Calculated properties

Compound	Space group	Functional	Remark	Magnetic moment [μB/atom]
Li₂ZrI₆	R-3	HSE06+D3	-	0.00
SrNiRhSi2	I-4m2	r²SCAN	-	0.00
SrCaRu₄As₄	P4/mmm	r²SCAN	-	0.00
FeCo7H	F-43m	r²SCAN	-	1.70
IrTcI₄Cl₂	C2/m	r²SCAN+rVV10	-	0.00
Ra₃SrTh₂O₈	Cm	r²SCAN	-	0.00
Ti₈Ir₃B₆	Cmmm	r²SCAN	-	0.00
K₃MoSbF₅	P-1	r²SCAN+U	-	0.00
FePt₂Cu	I4/mmm	r²SCAN	-	1.01
CsCo₂Cl₅	Cmmm	r²SCAN+U+rVV10	-	0.00
ZrCuSiP	P4/nmm	PBE	-	0.00
AgInP₂Se₆	P-31c	r²SCAN+rVV10	-	0.00
lithium trifluoroberyllate (LiBeF₃)	Pnma	r²SCAN	-	0.00
V₃HO₃	Pm-3m	PBE	-	0.00
Ta2RhIrSn2	I-42d	r²SCAN+rVV10	-	0.00
Ag₅Ni₂Sb₂O₁₀	C2/m	r²SCAN	-	0.00
Mn₅Be₇	P-3m1	r²SCAN	-	0.00
SrAuAs	P6₃/mmc	r²SCAN+rVV10	-	0.00
RbGaTe₂	C2/c	r²SCAN+rVV10	-	0.00
Na₃Cu₂OsO₆	C2/m	r²SCAN	-	0.00
LaTmO3	Pnma	PBE	4f moments left out	0.00
CrSi	P213	r²SCAN	-	0.00
MoMnCo21B6	F-43m	r²SCAN	-	1.04
ZnCoO2	Pna21	r²SCAN+U	-	0.00